Computed values

DFT (r2SCAN) predicts that Sr2NaLaIr (No. 123) (in the unit cell of Sr2CaLaIr) has a phonon-limited basal-plane resistivity at 300 K of 32.09 uOhm cm, a 300 K lattice-scattering resistivity along c of 34.13 uOhm cm, an electron-phonon coupling constant λ of 0.214 and a conduction-electron mean free path at 300 K of 9.149 nm.
DFT-PBEsol predicts that CsSnF2Br (No. 8) (uniaxially strained by +1.5% along [010]) has a cell volume per atom of 30.0 Å3/atom.
PET-OMat-S (machine-learned potential) gives Co7Ga (Fm-3m) a lowest optical-branch frequency at the BZ center (negative for an imaginary mode) of 87.21 cm-1.
hybrid DFT (HSE06) gives Pd3Si (No. 221) (remark: without LO-TO splitting) a highest-frequency Γ mode without LO–TO splitting of 245 cm-1.